First-principles data

compound	theory	remark	base-10 logarithm of the tunnel current density at breakdown [A/cm²]
6-µm-thick 3C-SiC drift layer with a doping concentration of 1 × 10¹⁶ cm⁻³	Quantum ESPRESSO (PBE)	an upper limit	-20
1.1-µm-thick Al3InP4 layer doped at 1 × 10¹⁵ cm⁻³	band-to-band tunnelling in the simulated diode, from HSE06-matched PBE bands	an upper limit	-20
1.13-µm-thick Ga2AsP layer doped at 1 × 10¹⁵ cm⁻³	band-to-band tunnelling in the simulated diode, from HSE06-matched PBE bands	an upper limit	-20
20-µm-thick wurtzite BP drift layer doped at 7×10¹⁵ cm⁻³	VASP (PBE)	an upper limit	-20